Computed values

| Compound | Symmetry | System | Functional | Remark | Result |
|---|---|---|---|---|---|
| Hf3SiN | Cmcm, orthorhombic | (110) facet, 12.9 Å thick layer | optB88-vdW | - | electronic DOS in a window of about ±0.2 eV centered on the Fermi energy 0.621 states/eV per atom |
| Ti2Se3 | P-31c, trigonal | - | DFT-PBEsol | - | electronic DOS in a window of about ±0.4 eV centered on the Fermi energy 0.644 states/eV per atom |
| NaIn3 | Pm-3m | neutral O interstitial, 32-atom cell, In-rich | BEEF-vdW | doubtful: it includes the strain energy of another functional's geometry | defect formation enthalpy ΔHf -2.07 eV |
| RbLiH2Br2Cl2 | C2, monoclinic | - | PBEsol+D3 | - | calculated E_gap 5.07 eV |
| W2Se3Te | P-6m2 | - | r2SCAN+rVV10 | - | cell parameter a 3.355 Å; c-axis length 26.87 Å |
| tritin tetraoxide | Pbam, orthorhombic | (100) facet, 10.9 Å thick layer | DFT-PBEsol | - | surface energy per unit area 0.27 J/m^2 |
| Sc4Au3In | R-3m, rhombohedral | neutral vacancy on the Au sublattice (14-fold site), supercell size: 32 atoms, reference: pure elements | OFR2 | doubtful: it includes the strain energy of another functional's geometry | defect formation enthalpy ΔHf 2.25 eV |
| NbRu2Fe | P4/mmm, tetragonal | (110) facet, 11.0 Å thick layer | DFT (LDA) | - | vacuum work function 4.92 eV |
| 2H-molybdenum(IV) telluride | P63/mmc, hexagonal | substitutional Pb on the Mo site, 1 out of 8 | DFT (r2SCAN) | doubtful: it includes the strain energy of another functional's geometry | energy of substitution 3.48 eV |
| ordered MgSe0.5Te0.5 | R-3m, rhombohedral | (11-20) facet, 12.1 Å thick layer | PBEsol+D4 | - | electron affinity 3.93 eV |
| Pt2AuZn6 | C2/m | (010) surface, 3.8 Å film | DFT-PBEsol | - | vacuum work function 4.20 eV |
| Cu2HgIn2S5 | Cm, monoclinic | - | DFT-PBEsol | - | incompressibility 72 GPa |
| CsVI3 | P63/mmc, hexagonal | neutral vanadium self-interstitial, 30-site supercell | DFT (r2SCAN) | not the ground state | total magnetic moment per cell 17 μB |
| Ba4Sr3MgSi4 | Pm, monoclinic | - | LAK | - | reciprocal of the direction-averaged inverse hole effective mass 1.214 m_e |
| SrZnGa | Imm2, orthorhombic | - | hybrid DFT (HSE06) | - | electronic DOS in a window of about ±0.2 eV centered on the Fermi energy 0.343 states/eV per atom |
| ScCuSSe | C2/m, monoclinic | (110) facet, 10.7 Å thick layer | DFT (r2SCAN) | - | calculated min. direct gap 1.563 eV |